Simulation summary

[r2SCAN-D4//ωB97X-D3(BJ)] the gas-phase dissociative ionization e⁻ + 4-MeC6H4NH2 → C7H8N⁺ (SMILES Cc1ccc([NH])cc1) + H + 2 e⁻, parent molecule: 4-methylaniline: thermochemical threshold energy at 0 K = 11.34 eV
[rev-vdW-DF2 on r2SCAN+rVV10 geometries] hydrogenated amorphous silicon, with 10% H (modelled as H12Si108), reaction Si-H + HF → Si-F + H2 of one molecule with one Si-H bond, mean over 3 typical bonds (remark: barely checked against measurements; a learned potential made the glass; some cells of the glass have a lower form; probably about 0.2 eV too low, to judge by coupled cluster on molecules): transition-state energy (relative to the free gas and the empty glass) = 1.21 eV
[r2SCAN+rVV10] amorphous AlF3, top Al atom (originally bonded to 5 F) carrying 3 I (the surface has 3 F fewer), 1.39 nm² cell (remark: a state may be metastable; one site of one small amorphous model): Bader charge of the Al atom = 2.33 e, total Bader charge of the ligands = -2.10 e, outward displacement of the Al atom = 1.19 Å, length of the Al atom's shortest bond to the surface = 1.74 Å, number of the Al atom's remaining bonds to the surface = 1
[DFT-r2SCAN] amorphous In-Ga-Zn oxide (In:Ga:Zn = 2:1:3), Zn atom (bonded to 4 O and 1 H; to 5 O without the defect; 2.01 Å from the defect) at an O vacancy holding one H (charge +1; as H on metal; the missing O was bonded to 1 In, 2 Ga and 1 Zn; nearest metals Ga at 1.8 Å, Zn at 2.0 Å, Ga at 2.3 Å, In at 2.6 Å and In at 3.3 Å) (remark: such values missed their lab check; a learned potential made the glass): quadrupole coupling C_Q of ⁶⁷Zn = 16.1 MHz, field-gradient asymmetry η = 0.54
[r2SCAN ΔSCF on r2SCAN+rVV10 geometries] bare Cu(111), C atom (in CH3S; bonded to 3 H and S; one of 2 alike) of reacted Me2S2 (split into 2 × CH3S (on Cu)), coverage 1.14 per nm² (remark: its lab check passed, but had no case like this; other products may be lower): core-level C 1s binding energy (from the Fermi level, calibrated to one measured line) = 284.52 eV
[DFT-r2SCAN] non-crystalline In–Ga–Zn oxide with [In]:[Ga]:[Zn] = 1:2:1, Ga atom (bonded to 4 O; 2.71 Å from the defect) at interstitial H (charge -1; as H on metal; nearest metals In at 1.8 Å, Ga at 2.2 Å, Ga at 2.7 Å, Zn at 3.1 Å and In at 3.1 Å) (remark: not checked against measurements; a learned potential made the glass; usually not the lowest form at this charge; without the cell's charged background, about 0.2 eV higher per unit of positive charge; with the core hole its sign may differ): initial-state Ga 1s binding-energy shift (relative to its element's mean in the defect-free film) = 0.13 eV, initial-state Ga 1s binding-energy shift (relative to the same atom without the defect) = -0.19 eV
[rev-vdW-DF2//r2SCAN+rVV10] clean ruthenium (0001) surface, reaction [C4H4S]* + Ru(tmm)(CO)3 → [C4H4S]Ru(tmm)(CO)2* + CO (Ru(tmm)(CO)3 = tricarbonyl(trimethylenemethane)ruthenium) at a full inhibitor layer of thiophene (bound by thiophene → C4H4S*; 2.5 per nm²), cell footprint 1.57 nm² (remark: not checked against measurements; the separated products may be too high): reaction energy (from the separated reactants to the separated products) = 0.60 eV
[PBE0-D3(BJ)/SMD//B3LYP-D4] aqueous-phase scission of the Si-O linkage by H₃PO₄ with H₃O⁺ in the Si(CH₃)₃-OSiH₃ cluster representing a low-κ organosilicate dielectric, 3 additional explicit water molecules, 1 M preassociated etchant, direct pathway without adduct formation (remark: this method missed its lab check): Gibbs energy of the reactant complex relative to the separated reactants (25 °C) = 18.6 kJ/mol, Gibbs energy of the transition state relative to the separated reactants (Si-O forms, Si-O breaks and 2 H transfers, 25 °C) = 89.2 kJ/mol, Gibbs energy of the product complex relative to the separated reactants (25 °C) = 13.0 kJ/mol
[ωB97M(2)//PBE0-D3(BJ)] gas-phase reaction HMe-amd → CH3NC(CH3)NH + CH3, HMe-amd: N,N'-dimethylacetamidine (remark: not checked against measurements): reaction enthalpy at 298 K = 336.1 kJ/mol
[DFT-r2SCAN] heavily doped InAs (F-43m) with 3.12% substitution of In by Mg ([Mg] = 5.6×10²⁰ cm⁻³), periodic dopant array, charge state q = 0, cell fixed to the undoped r2SCAN+rVV10 lattice, no SOC (remark: not checked against measurements): number of free holes per dopant = 1
[HISS] complex of one oxygen vacancy and 2 hydrogen atoms near the a-Al₂O₃/a-InGaZnO₄ interface, z = 1.6 Å into amorphous InGaZnO₄, with z = 0 at interface 2 (remark: one site in one model; one charge is only metastable; the glass itself may hold the carrier; the passivant doesn't stay bonded at the defect; the same calculation in HSE06 missed its lab check): transition level above valence band of amorphous InGaZnO4 (+2/0) = 3.94 eV
[r2SCAN+rVV10] rutile TiO2 with 2 Ta for Ti and 2 N for O in 8 formula units, lowest arrangement found, stress-free, space group P1, the ideal rutile cell's axes a ≤ b (remark: not checked against measurements): lattice constant a = 4.646 Å, lattice constant b = 4.647 Å, lattice constant c = 2.993 Å, volume per formula unit = 32.31 Å³, largest deviation of a cell angle from 90° = 0.1 degrees
[DFT-r2SCAN] Si substituting for Ni at the coincidence interface of NiAl(110) with Si-terminated 3C-SiC(111), one solute per 1.16 nm² of interface, lattice-matched at 10:14 surface cells with a 10.9° twist, mismatch strain of 1.4% and -0.6% taken up by SiC (remark: not checked against measurements; an idealized interface, with no sites tried inside the SiC): free-surface segregation energy from a substitutional site in bulk NiAl (negative if bound) (solute on the NiAl fracture surface) = -1.38 eV
[optB88-vdW//rev-vdW-DF2] RhCl(CO)₂* → Rh(CO)₂* + Cl* on Rh(111) precovered with 4.0 NH/nm², 1.01 nm² of surface per periodic cell (remark: the same calculation in rev-vdW-DF2 missed its lab check on clean surfaces' barriers): activation barrier from the adsorbed reactant = 0.53 eV, energy of the transition state relative to the gas-phase reactant = -2.91 eV, energy of the transition state less that on the clean surface, both relative to the gas = 0.39 eV
[DFT-HSE06] CsCl-type RuSi (Pm3̄m, cubic), relaxed using the r2SCAN functional: mean Fermi velocity = 13.1 ×10⁵ m/s
[DFT-r2SCAN] V_O near the a-HfO₂/a-InGa₃Zn₂O₈ interface, 0.1 Å into the amorphous HfO2 from interface 2, total charge +1, reaction: H in the O vacancy → the vacancy + H on a nearby anion (remark: one path at one site in one model; the products have a lower arrangement; only H's modes are counted; not checked against measurements): zero-point correction to the forward barrier (with hydrogen) = -0.029 eV, zero-point correction to the forward barrier (with deuterium) = -0.020 eV, zero-point correction to the reverse barrier (with hydrogen) = -0.156 eV, zero-point correction to the reverse barrier (with deuterium) = -0.110 eV, zero-point correction to the reaction energy (with hydrogen) = 0.127 eV, zero-point correction to the reaction energy (with deuterium) = 0.090 eV
[r2SCAN on r2SCAN+rVV10 geometries] Nb-substituted 2H-MoS₂ (P63/mmc, 4.17% of Mo replaced, N_Nb = 7.7×10²⁰ cm⁻³), neutral dopants periodically arranged in the layered bulk, cell fixed to the undoped r2SCAN+rVV10 one, spin-orbit interaction omitted (remark: not checked against measurements): shift of the valence band edge on doping (aligned at the host's cores) = 0.074 eV, spectral weight kept by the valence band edge = 97 %, share of the valence band edge on Nb = 2.8 %, shift of the conduction band edge on doping (aligned at the host's cores) = 0.033 eV, spectral weight kept by the conduction band edge = 97 %, share of the conduction band edge on Nb = 0.4 %
[scalar-relativistic ωB97M-V] Li + Ag system (two neutral atoms in free space), most stable electronic state found, E = 0 for the dissociated atoms (remark: not checked against measurements): interaction energy (0.1 Å apart) = 9486.7 eV, interaction energy (0.125 Å apart) = 6533.6 eV, interaction energy (0.15 Å apart) = 4739.5 eV, interaction energy (0.2 Å apart) = 2799.6 eV, interaction energy (0.25 Å apart) = 1813.7 eV, interaction energy (0.3 Å apart) = 1216.1 eV
[r2SCAN on r2SCAN+rVV10 geometries] adsorbate-free W(110), Mo atom (in C5MoO5; bonded to 5 C, and to 4 W of the surface) of reacted Mo(CO)6 (split into C5MoO5 (on W) and CO (on W)), coverage = 0.88/nm2 (remark: other products may be lower): Bader charge of Mo (ground state) = 1.10 e, Bader charge of Mo (with the core hole, counting its charge) = 0.69 e, adsorbate's gain of Bader electrons with the core hole (which overstates the charge transfer) = 1.07
[PBE0-D3(BJ)/SMD//B3LYP-D4] reaction of NH₂OH, via its O atom, with the SiO₂ cluster model Si(OH)₃-OSiH₃ that breaks the Si–O bond in aqueous solution, associative pathway, 3 additional explicit waters, etchant concentration 1 mol/L (remark: this method missed its lab check): Gibbs energy of the reactant complex relative to the separated reactants (25 °C) = 9.0 kJ/mol, Gibbs energy of the first transition state relative to the separated reactants (Si-O forms, 25 °C) = 47.6 kJ/mol, Gibbs energy of the first intermediate relative to the separated reactants (adduct, 25 °C) = 35.7 kJ/mol, Gibbs energy of the second intermediate relative to the separated reactants (adduct, 25 °C) = 86.4 kJ/mol, Gibbs energy of the product complex relative to the separated reactants (25 °C) = 36.8 kJ/mol
[scalar-relativistic r2SCAN] an isolated pair of neutral P and Ge atoms, lowest electronic state found, spin-unrestricted: expectation value of S² (0.5 Å apart) = 0.76, expectation value of S² (0.6 Å apart) = 0.75, expectation value of S² (0.7 Å apart) = 0.75, expectation value of S² (0.8 Å apart) = 0.75, expectation value of S² (0.9 Å apart) = 0.76, expectation value of S² (1 Å apart) = 0.76
[DFT-r2SCAN] non-crystalline In–Ga–Zn oxide with [In]:[Ga]:[Zn] = 1:3:2, Ga atom (bonded to 5 O; to 6 O without the defect; 2.15 Å from the defect) at an O vacancy (charge +2; the missing O was bonded to 2 In, 1 Ga and 1 Zn; nearest metals In at 2.1 Å, Ga at 2.2 Å, Zn at 2.5 Å, Zn at 3.6 Å and In at 3.6 Å) (remark: such values missed their lab check; a learned potential made the glass): quadrupole coupling C_Q of ⁷¹Ga = 26.0 MHz, field-gradient asymmetry η = 0.21
[HSE06 on r2SCAN geometries] low-density a-InGaZnO₄ (ρ = 5.53 g/cm³), Ga atom (bonded to 4 O; 3.76 Å from the defect) at an O vacancy (charge 0; the missing O was bonded to 1 In, 1 Ga and 1 Zn; nearest metals Ga at 1.5 Å, Zn at 1.7 Å, In at 2.1 Å, Ga at 2.8 Å and Ga at 3.3 Å) (remark: such values missed their lab check; a learned potential made the glass): quadrupole coupling C_Q of ⁷¹Ga = 14.1 MHz
[RPBE at r2SCAN's lattice] diamond cubic Si (Fd-3m), C on Si's site next to a vacancy of Si, charge +1, C3v symmetry, local vibrational mode: the only one, 2-fold degenerate: harmonic wavenumber (64-site cell, one k-point) = 709 cm-1